non-crystalline La2Si2O7, reaction Si-O + H2 → Si-H + H-O of one molecule with one Si-O bond, for a representative 1.61 Å bond between the Si under attack (bound to 4 O) and the leaving-group O (bound to 1 Si and 2 La, at 95° and 139° to the bond) by r2SCAN on r2SCAN+rVV10 geometries (remark: the same calculation in r2SCAN+rVV10 missed its lab check on reaction energies; a learned potential made the glass; other bonds change too; the search is unsure in glasses with a metal; the attacked bond doesn't fully break) → overall reaction energy from the free gas molecule and guest-free glass to the product (negative if downhill) 1.60 eV
cubic diamond (C), substitutional silver atom, μ_tot(q = +2) = 1 μB, μ_tot(q = +1) = 2 μB by HSE (remark: the spin is unsure) → (+2/+1) level relative to the valence band maximum 0.39 eV, (+2/+1) level's depth below the conduction band minimum 4.90 eV
iridium adatom on Si-terminated IrSi(011) (lattice axes b < a < c) bearing 10.2 preadsorbed P atoms per square nanometre, 1.57 nm² surface supercell by RPBE//rev-vdW-DF2 (remark: the same calculation in rev-vdW-DF2 missed its lab check on clean surfaces; the surface itself rearranges; the layer rearranges into a higher form than its reference, and a lower one may exist; an adsorbed state may be short-lived) → formation energy relative to the Ir bulk phase 0.42 eV, change in E_ads with respect to the pristine surface (positive = less strongly bound) -0.66 eV
the gas-phase protolysis Sn(CH3)3(NH2) + NH3 → Sn(CH3)2(NH2)2 + CH4 by PW6B95-D3(BJ)//ωB97X-D3(BJ) (remark: the same calculation in ωB97M-V missed its lab check on activation energies) → ΔH‡ (298 K, singlet path, vs. separated reactants) 159.7 kJ mol⁻¹
C interstitial near the interface of SiO2 on the (0001) and (000-1) faces of 4H-SiC, model 3, interface 2 between 4H-SiC (C face, (000-1)) and amorphous SiO2, 5.0 Å into the SiO2, bonded to 1 O + 1 Si at charge +2, to 1 O + 2 Si at charge -2 by TASK (remark: one site in one model; shallow levels aren't counted; includes a wider rearrangement of the stack) → stable charge state q for all Fermi levels in the 4H-SiC gap 0.00 e
MoOI3 on Si-terminated Mo5Si3(110) by rev-vdW-DF2 → shortest adsorbate-to-substrate Mo–Si bond distance 2.45 Å, minimum Mo(ads)-Mo(surf) bond distance 3.08 Å, shortest adsorbate-to-substrate I–Mo bond distance 2.77 Å, shortest adsorbate-to-substrate O–Si bond distance 1.64 Å, maximum Mo–I bond distance in the adsorbate 2.96 Å, d_Mo–O of the adsorbed species 2.06 Å
(101) face of α-cristobalite (SiO2) bearing 4.9 single silanols (≡Si–OH) per square nanometre, reaction O-Si(SiCl3)Cl2* + iPrOH → O-Si(SiCl3)Cl(OiPr)* + HCl (co-reactant's ligand exchange; following O-H* + Si2Cl6 → O-Si(SiCl3)Cl2* + HCl; the grafted Si is bonded to one O of the surface; SiCl3 = trichlorosilyl), 1.63 nm² surface cell by rev-vdW-DF2//r2SCAN+rVV10 (remark: not checked against measurements) → E_ads before reaction (negative = bound) -0.83 eV, reaction energy from separated reactants to separated products -0.32 eV, reaction energy from isolated reactants to adsorbed products (before desorption) -0.80 eV, volatile by-product desorption energy 0.48 eV
beta-Ga2O3 in C2/m, C on O's site, threefold (two tetrahedral Ga neighbors) O site, charge -1, 1 unpaired electron, no free-carrier scattering, 1e20 defects/cm³ by r2SCAN + T-matrix and Boltzmann transport (remark: this method missed its lab check on dopants that give free carriers; the defect's scattering is probably a little low; leaves out scattering by the defect's spin or reorientation; the longest shear waves are probably too slow) → average defect scattering rate of 1 THz phonons from the force-constant difference alone 0.074 ns⁻¹
amorphous mixed oxide of indium, gallium and zinc in the atomic proportions 2:1:1, In atom (bonded to 5 O; 3.17 Å from the defect) at an O vacancy holding one H (charge -1; as H on metal; the missing O was bonded to 3 In and 1 Zn; nearest metals Zn at 1.7 Å, In at 1.9 Å, In at 2.0 Å, In at 2.4 Å and Ga at 3.7 Å) by HSE06 on r2SCAN geometries (remark: such values missed their lab check, which had only other elements; a learned potential made the glass; it may ionize in a larger cell; metals trap two of the electrons, and in HSE06 such forms are almost never as stable as charge +1) → ¹¹⁵In quadrupole coupling C_Q (eQV_zz/h) -213 MHz
monoclinic HfO2 (-111) surface after fluorination (18.3 × 10¹⁴ F atoms/cm²), C atom (bonded to 2 H, C and Al; one of 2 alike) of intact adsorbed AlEt3, coverage = 0.76/nm2 by HSE06 ΔSCF on r2SCAN+rVV10 geometries (remark: not checked against measurements; the surface is metastable, as it has a lower form; partly dissociated, with a bond stretched by over 18%; a bond of the surface opens) → ΔBE(C 1s) vs. C bonded to 2 H, C and Al in AlEt3(g) 0.20 eV
hydroxyl-covered anatase TiO2(001) with a terminal OH density of 4.7 × 10¹⁴ cm⁻², surface O atom (bonded to Ti; accepting an H bond from N, accepting an H bond from O; 0.2 Å below the adsorbate-free surface's top heavy atom) beside reacted NEt3 (turned into C6H16N (with H from the slab, with no bond to the surface)), coverage = 0.78/nm2 by r2SCAN+rVV10 (remark: the real surface's full reconstruction is left out; other products may be lower) → interatomic distance between bonded O and Ti atoms 1.72 Å, H-to-acceptor distance in the hydrogen bond received from oxygen 1.49 Å, H-to-acceptor distance in the hydrogen bond received from nitrogen 1.54 Å
TaN in P-62m, bound Br–vacancy pair, with the vacancy on the N site,, Br coordinated by 5 Ta and 6 N by r²SCAN → lowest of the three local vibrational mode energies of Br (host atoms fixed) 34 meV, energy quantum of the second-highest of the three localised bromine vibrations with the host held fixed 37 meV, highest of the three localised-mode energies of bromine (frozen host) 41 meV